| formula | symmetry | functional | result |
|---|---|---|---|
| Sb<sub>2</sub>TeSe<sub>2</sub> | R-3m, rhombohedral | r2SCAN+D3 | D<sub>calc</sub> 6.09 g/cc; decomposition energy ΔE<sub>d</sub> (compound minus competing phases) 47 meV per atom |
| AgCuHgSiS<sub>4</sub> | Pc, monoclinic | r2SCAN+rVV10 | D<sub>calc</sub> 5.37 g/cc; decomposition energy ΔE<sub>d</sub> (compound minus competing phases) 2 meV per atom; cohesive energy of the solid 3.60 eV/atom |
| MgZnTi<sub>2</sub>O<sub>6</sub> | R3, rhombohedral | r2SCANh | computed band gap 4.66 eV |
| Ti<sub>2</sub>Cr<sub>3</sub>Si | P6<sub>3</sub>/mmc, hexagonal | DFT (r2SCAN) | D<sub>calc</sub> 5.86 g/cc; decomposition energy ΔE<sub>d</sub> (compound minus competing phases) 140 meV per atom; cohesive energy of the solid 4.30 eV/atom; density of states at the Fermi energy 0.89 per eV per atom |
| Sr<sub>3</sub>In<sub>4</sub>Al<sub>2</sub> | Cm, monoclinic | DFT (r2SCAN) | G 28 GPa; modulus of elasticity in tension 68 GPa |
| CdSiN2 | I-42d | DFT (r2SCAN) | static ε<sub>r</sub> 11.0 |
| δ1-LiZnPO<sub>4</sub> | - | DFT (r2SCAN) | heat of formation -2.33 eV/atom |
| alpha-Hf<sub>2</sub>O(PO<sub>4</sub>)<sub>2</sub> | - | DD-r2SCANH with spin-orbit coupling | computed band gap 8.64 eV |